Task: estimate the r2SCAN+rVV10 result for an O atom (in O3Ru; bonded to Ru, and to P of the surface) of reacted RuO4 (split into O3Ru (on In and P) and O (on In and P)) on bare InP (110) substrate (coverage 0.68 × 10¹⁴ cm⁻²) (remark: other products may be lower).
Answer: bonded O–Ru distance 2.00 Å, oxygen–phosphorus bond distance to the surface 1.56 Å and z coordinate relative to the highest non-hydrogen atom of the slab without adsorbate 1.7 Å